1. In8AsP3Sb4 (P3m1, no. 156): DFT-PBE enthalpy of mixing ΔH_mix from the P3m1 end members In2PSb and In2AsSb 0.083 meV/atom
2. In6As2PSb3 (P31m): RPBE+D3 enthalpy of mixing ΔH_mix from the P3m1 end members In2PSb and In2AsSb -1.180 meV/atom